RhNiF6 in R-3, no. 148 by classical Monte Carlo in a field (on HSE06's couplings and r2SCAN+U's moments) => peak isothermal entropy change per unit volume in a 5 T field 53.8 mJ/(cm³ K), peak isothermal entropy change in a 5 T field 11.2 J/(kg K)
pyrochlore In2Mn2O7 by classical Monte Carlo in a field (on HSE06's couplings and r2SCAN+U's moments) => peak isothermal entropy change per unit volume in a 5 T field 36.8 mJ/(cm³ K), peak isothermal entropy change in a 5 T field 5.7 J/(kg K)
spinel CdCr2S4 in Fd-3m by classical Monte Carlo in a field (on HSE06's couplings and r2SCAN's moments) => peak isothermal entropy change per unit volume in a 5 T field 26 mJ/(cm³ K), peak isothermal entropy change in a 5 T field 6.2 J/(kg K)